Q: What does LAK on r2SCAN geometries give for an H on metal at interstitial H (charge -1) in amorphous Ga-Zn oxide (Ga:Zn = 1:5) (remark: such values missed their lab check, which had only other elements; a learned potential made the glass; some sites include a lasting rearrangement of the glass; most sites probably have a lower form)?
A: The site-averaged ²H NMR quadrupolar coupling magnitude C_Q (27 sites) is 0.065 MHz, the lowest absolute value of C_Q(²H) across 27 sites is 0.037 MHz, the unsigned quadrupolar coupling C_Q of the ²H nucleus, greatest value among 27 sites is 0.097 MHz, the ²H C_Q magnitude std. dev. (1σ, 27 sites) is 0.017 MHz, the ²H quadrupole coupling constant magnitude C_Q averaged over the 18 sites where the ²H bonds to 2 Zn is 0.065 MHz and the ²H quadrupole coupling constant magnitude C_Q averaged over the 4 sites where the ²H bonds to 3 Zn is 0.056 MHz.